amorphous As20Ge17Te63 / r2SCAN with HSE06's shift (remark: a learned potential made the glass; this method failed a lab check: Tauc gap, between like materials) / computed Tauc optical gap 0.736 eV
glassy Ti$_{20.6}$Nb$_{7.9}$La$_{4.3}$O$_{67.3}$ / r2SCAN with HSE06's shift (remark: a learned potential made the glass) / computed Tauc optical gap 4.16 eV / index of refraction (n) for 633 nm light 2.288
glassy Zr$_{18.8}$La$_{9.4}$Ti$_{6.6}$O$_{65.1}$ / r2SCAN with HSE06's shift (remark: a learned potential made the glass) / computed Tauc optical gap 4.60 eV / index of refraction (n) for 633 nm light 2.160
glassy Hf$_{23.6}$Al$_{11.6}$O$_{64.7}$ / r2SCAN with HSE06's shift (remark: a learned potential made the glass) / computed Tauc optical gap 5.68 eV / index of refraction (n) for 633 nm light 1.980
glassy Hf$_{23.1}$Zr$_{6.3}$La$_{4.8}$Y$_{3}$O$_{47.1}$N$_{15.7}$ / r2SCAN with HSE06's shift (remark: a learned potential made the glass) / computed Tauc optical gap 3.59 eV / index of refraction (n) for 633 nm light 2.287
amorphous Si38Mg34Al28 oxide / r2SCAN with HSE06's shift (remark: a learned potential made the glass) / computed Tauc optical gap 5.95 eV / index of refraction (n) for 633 nm light 1.592
glassy La$_{27.3}$Hf$_{10.6}$O$_{62.1}$ / r2SCAN with HSE06's shift (remark: a learned potential made the glass) / computed Tauc optical gap 5.16 eV / index of refraction (n) for 633 nm light 2.073
glassy Si$_{22.6}$Al$_{10.6}$B$_{4.5}$O$_{51.1}$N$_{11.2}$ / r2SCAN with HSE06's shift (remark: a learned potential made the glass) / computed Tauc optical gap 5.92 eV / index of refraction (n) for 633 nm light 1.635